First-principles data

- ZrCuAl (space group P63/mmc): LDA lowest zone-center optical phonon frequency (negative if imaginary) -118.4 cm^-1
- monoclinic Br1 Fr2 I3 Tl2 (space group Pm), +2% uniaxial deformation along [001]: r2SCAN lowest zone-center optical phonon frequency (negative if imaginary) 14.31 cm^-1
- monoclinic Li1 O2 (space group P2_1/c): PET-MAD-S 1.6 (machine-learned potential) lowest zone-center optical phonon frequency (negative if imaginary) -38.53 cm^-1
- MgO2 (space group Pa-3), +3% uniaxial strain along [001]: r2SCAN lowest zone-center optical phonon frequency (negative if imaginary) 219.4 cm^-1